## La2AlInO6 (R-3), on the lattice of La2ScAlO6
TASK results
median energy of the optical transitions: 10.40 eV

## SO₃ (P2₁/c)
rev-vdW-DF2 results
median energy of the optical transitions: 10.13 eV

## orthorhombic CsPbBr3 (Pnma)
MGGAC results
median energy of the optical transitions: 7.145 eV

## PdGeS₃ (C2/m)
LDA results
median energy of the optical transitions: 3.862 eV

## O3-NaScO₂ (R3̄m), +4.5% shear strain between [0001] and [1-100]
PBEsol results
median energy of the optical transitions: 8.077 eV
energy relative to the unstrained cell: 3.962 meV/atom
shear stress: 2.478 GPa

## Cu₂ZnGeS₄ (Ama2), -3% biaxial strain in the (001) plane, other dimensions held
r2SCAN results
median energy of the optical transitions: 5.348 eV
energy relative to the unstrained cell: 20.83 meV/atom
mean in-plane stress, positive in tension: -6.219 GPa

## Tl₆WO₁₂ (R3̄), +6.75% shear strain between [11-20] and [0001]
mTASK results
median energy of the optical transitions: 5.333 eV

## MgCdSe2 (Amm2), +1% biaxial strain in the (100) plane
HSE06+BSE results
median energy of the optical transitions: 5.134 eV

## Cs₅AuO₂Te (P4/mmm)
PBEsol results
median energy of the optical transitions: 5.441 eV

## wurtzite-derived Mg₂PN₃, +1.5% uniaxial strain along [001]
LAK results
median energy of the optical transitions: 10.21 eV
energy relative to the unstrained cell: 0.926 meV/atom
uniaxial stress, positive in tension: 2.263 GPa

## Cu₂AlBS₄ (Aem2)
revTPSS results
median energy of the optical transitions: 5.607 eV

## Pb₂HgO₂Cl₂ (C2/m)
r²SCAN+rVV10 results
median energy of the optical transitions: 6.644 eV

## Ba₄GaTaO₈ (Cmmm)
r2SCAN results
median energy of the optical transitions: 8.989 eV

## Pb₃CdSe₄ (Amm2), at 1 GPa
r²SCAN+rVV10 results
median energy of the optical transitions: 3.076 eV

## BaSr3O8 (Pmm2)
TASK results
median energy of the optical transitions: 11.73 eV

## Rb₂NaCoH₆ (P3̄m1)
rMS-RPBEl results
median energy of the optical transitions: 7.103 eV

## Al₂SbP (I4̄2d), at 2 GPa
TPSS results
median energy of the optical transitions: 4.236 eV

## CsKGe₂Sb₂ (P3m1), on the lattice of CsKGe2As2
PBEsol results
median energy of the optical transitions: 3.062 eV

## Zr2Pd2InP (I-42d), +2.25% biaxial strain in the (100) plane
r2SCAN results
median energy of the optical transitions: 2.588 eV
energy relative to the unstrained cell: 10.79 meV/atom
mean in-plane stress, positive in tension: 3.823 GPa

## HfZr₃S₆Se₂ (P3m1)
HSE06+BSE results
median energy of the optical transitions: 3.619 eV

## CaSbO3 (R-3), on the lattice of CaBiO3
Hartree-Fock results
median energy of the optical transitions: 14.47 eV

## TlGaCl₆ (C2)
TM results
median energy of the optical transitions: 7.976 eV

## HfTiFe3As2 (R3m)
PBEsol results
median energy of the optical transitions: 2.156 eV

## Ba₃ZnSe₄ (R3̄c), -0.8% uniaxial strain along [0001]
r2SCAN results
median energy of the optical transitions: 5.938 eV
energy relative to the unstrained cell: 0.432 meV/atom
uniaxial stress, positive in tension: -0.473 GPa